ZrMnPd6 (P4/mmm) by r2SCAN → Mn quadrupolar coupling constant CQ (absolute value) 2.22 MHz, highest-frequency Mn NQR line 0.666 MHz
Ba2PdBi5 (I4mm) by r2SCAN+rVV10 → Ba-5d N(EF) per eV per Ba atom 0.26, Pd-4d N(EF) per eV per Pd atom 0.17, Bi-6s N(EF) per eV per Bi atom 0.030, Bi-6p N(EF) per eV per Bi atom 0.44